formula; space group; case; functional; workfunction [eV]
Ca7Ni4Sn13; P4/m; (110) surface, ending in half a plane of Ca3Sn over Sn; r2SCAN meta-GGA; 3.20